compound; case; method; remark; result
reaction Ir(EtCp)(chd)* → Ir(chd)* + (EtCp)* on Ir(111); chd: 1,3-cyclohexadiene; r2SCAN+rVV10//rev-vdW-DF2; "the same calculation in rev-vdW-DF2 missed its lab check; DFT didn't follow the whole path; the saddle is mainly another motion than the bond's breaking"; "E_a from the adsorbed reactant 0.38 eV; transition-state energy referenced to the vapor-phase reactant -1.33 eV"
N dangling bond (backed by two Si) with S in place of the N near the interface of nitrided SiO2 on Si(001); 2.0 Å into the amorphous SiO2 from interface 2; r²SCAN; "one site in one model; shallow levels aren't counted"; stable charge state throughout the Si band gap 0.00 e